## PtV2S6 [C2/m]
r2SCAN+rVV10 results
(ρλ)_max (worst transport axis): 492 ×10⁻¹⁶ Ω m²

## B4TiV [P6/mmm]
DFT-r2SCAN results
(ρλ)_max (worst transport axis): 10.1 ×10⁻¹⁶ Ω m²

## Al3Mg8 [P-1]
DFT-r2SCAN results
(ρλ)_max (worst transport axis): 17.4 ×10⁻¹⁶ Ω m²

## rhombohedral NiSe
DFT-r2SCAN results
(ρλ)_max (worst transport axis): 80.6 ×10⁻¹⁶ Ω m²